According to ωB97M-V//ωB97X-D3(BJ), the gas-phase dissociation SnCl3(NMe2) → SnCl2(NMe2) + Cl (remark: not checked against measurements) has a bond dissociation energy at 0 K of 3.29 eV.

According to PBE0-D3(BJ)//ωB97X-D3(BJ), SiCl3I → SiCl2I + Cl (gas phase) (remark: not checked against measurements) has a bond dissociation energy at 0 K of 4.42 eV.

At the r2SCAN-D4//ωB97X-D3(BJ) level, the gas-phase dissociation Co(MeCp)H → CoH + MeCp (remark: not checked against measurements) shows a bond dissociation energy at 0 K of 3.18 eV.

According to B2GP-PLYP-D3(BJ)//ωB97X-D3(BJ), the reaction HfF4(C2H4)(g) → HfF4(g) + C2H4(g) (remark: not checked against measurements) has a bond dissociation energy at 0 K of 0.38 eV.

At the r2SCAN-D4//ωB97X-D3(BJ) level, the gas-phase dissociation SiF2(OH)2 → SiF(OH)2 + F (remark: not checked against measurements) shows a bond dissociation energy at 0 K of 6.86 eV.

According to ωB97M-V//ωB97X-D3(BJ), the gas-phase dissociation InMe2(NEt2) → InMe(NEt2) + CH3 (remark: not checked against measurements) has a bond dissociation energy at 0 K of 2.76 eV.

According to B2GP-PLYP-D3(BJ)//ωB97X-D3(BJ), the gas-phase dissociation MoCl4(OtBu) → MoCl3(OtBu) + Cl (remark: not checked against measurements) has a bond dissociation energy at 0 K of 2.59 eV.

According to CCSD(T)//ωB97X-D3(BJ), CHI3 → CI3 + H (gas phase) (remark: not checked against measurements) has a bond dissociation energy at 0 K of 3.85 eV.

According to PBE0-D3(BJ)//ωB97X-D3(BJ), WO2H2 → W(O)H2 + O (gas phase) (remark: not checked against measurements) has a bond dissociation energy at 0 K of 7.29 eV.

According to r2SCAN-D4//ωB97X-D3(BJ), the gas-phase dissociation EtCOMe → CH3CHC(O)CH3 + H (parent molecule: 2-butanone) (remark: not checked against measurements) has a bond dissociation energy at 0 K of 3.58 eV.

At the B2GP-PLYP-D3(BJ)//ωB97X-D3(BJ) level, the gas-phase dissociation SiMe(OEt)3 → SiMe(OEt)2 + OEt (remark: not checked against measurements; a structure keeps a stray imaginary mode) shows a bond dissociation energy at 0 K of 5.22 eV.

According to B2GP-PLYP-D3(BJ)//ωB97X-D3(BJ), the gas-phase dissociation BMe2 → BMe + CH3 (remark: not checked against measurements) has a bond dissociation energy at 0 K of 3.23 eV.

According to B2GP-PLYP-D3(BJ)//ωB97X-D3(BJ), MnO2F → MnO2 + F (gas phase) (remark: not checked against measurements; a ground state's spin is unsure; spin-contaminated) has a bond dissociation energy at 0 K of 4.75 eV.

According to r2SCAN-D4//ωB97X-D3(BJ), the gas-phase dissociation BMe(NH3) → B(NH3) + CH3 (remark: not checked against measurements) has a bond dissociation energy at 0 K of 3.47 eV.

At the ωB97M-V//ωB97X-D3(BJ) level, the reaction TiF3(NH3)(g) → TiF3(g) + NH3(g) (remark: not checked against measurements) shows a bond dissociation energy at 0 K of 1.02 eV.

At the PBE0-D3(BJ)//ωB97X-D3(BJ) level, the gas-phase dissociation TiHF → TiH + F (remark: not checked against measurements) shows a bond dissociation energy at 0 K of 6.16 eV.

At the PBE0-D3(BJ)//ωB97X-D3(BJ) level, AsHF → AsH + F (gas phase) (remark: not checked against measurements) shows a bond dissociation energy at 0 K of 4.14 eV.

According to ωB97M-V//ωB97X-D3(BJ), the gas-phase dissociation HfBr3 → HfBr2 + Br (remark: not checked against measurements; spin-contaminated) has a bond dissociation energy at 0 K of 4.28 eV.

According to PBE0-D3(BJ)//ωB97X-D3(BJ), the reaction In(OAc)3(g) → In(OAc)2(g) + OAc(g) (remark: not checked against measurements) has a bond dissociation energy at 0 K of 3.89 eV.

According to r2SCAN-D4//ωB97X-D3(BJ), the gas-phase dissociation c-C4HF7 → C4HF6 (SMILES F[C]1C(F)C(F)(F)C1(F)F) + F (parent molecule: heptafluorocyclobutane) (remark: not checked against measurements) has a bond dissociation energy at 0 K of 4.75 eV.

At the PBE0-D3(BJ)//ωB97X-D3(BJ) level, the gas-phase dissociation AlH2(OSiMe3) → AlH(OSiMe3) + H (remark: not checked against measurements) shows a bond dissociation energy at 0 K of 3.36 eV.

According to ωB97M-V//ωB97X-D3(BJ), the gas-phase dissociation InMe2(OSiMe3) → InMe2 + OSiMe3 (remark: not checked against measurements) has a bond dissociation energy at 0 K of 4.21 eV.

According to ωB97M-V//ωB97X-D3(BJ), the reaction Zn(OH)2(g) → Zn(OH)(g) + OH(g) (remark: not checked against measurements) has a bond dissociation energy at 0 K of 4.19 eV.

At the r2SCAN-D4//ωB97X-D3(BJ) level, the reaction CuCl(OH2)(g) → CuCl(g) + H2O(g) (remark: not checked against measurements) shows a bond dissociation energy at 0 K of 1.34 eV.

According to ωB97M-V//ωB97X-D3(BJ), the gas-phase dissociation GeMe3(SiMe3) → GeMe3 + SiMe3 (remark: not checked against measurements) has a bond dissociation energy at 0 K of 3.28 eV.

At the PBE0-D3(BJ)//ωB97X-D3(BJ) level, the gas-phase dissociation SiMe3(NC4H8) → SiMe2(NC4H8) + CH3 (ligand: pyrrolidino) (remark: not checked against measurements) shows a bond dissociation energy at 0 K of 3.71 eV.

According to ωB97M-V//ωB97X-D3(BJ), MoO2Cl2 → MoOCl2 + O (gas phase) (remark: not checked against measurements; unsure, as CCSD(T) disagrees) has a bond dissociation energy at 0 K of 5.75 eV.

At the r2SCAN-D4//ωB97X-D3(BJ) level, the gas-phase dissociation 4-MeC6H4NH2 → C7H7 (SMILES Cc1cc[c]cc1) + NH2 (parent molecule: 4-methylaniline) (remark: not checked against measurements) shows a bond dissociation energy at 0 K of 4.18 eV.

At the ωB97M-V//ωB97X-D3(BJ) level, the reaction SbCl(g) → Sb(g) + Cl(g) (remark: not checked against measurements) shows a bond dissociation energy at 0 K of 3.16 eV.

According to CCSD(T)//ωB97X-D3(BJ), CO(OH)2 → HOCO2 + H (gas phase) (parent molecule: carbonic acid) (remark: not checked against measurements) has a bond dissociation energy at 0 K of 4.72 eV.

According to B2GP-PLYP-D3(BJ)//ωB97X-D3(BJ), the gas-phase dissociation InHFCl → InHCl + F (remark: not checked against measurements) has a bond dissociation energy at 0 K of 4.74 eV.

According to B2GP-PLYP-D3(BJ)//ωB97X-D3(BJ), the reaction SnF2(NH2)2(g) → SnF2(NH2)(g) + NH2(g) (remark: not checked against measurements) has a bond dissociation energy at 0 K of 3.05 eV.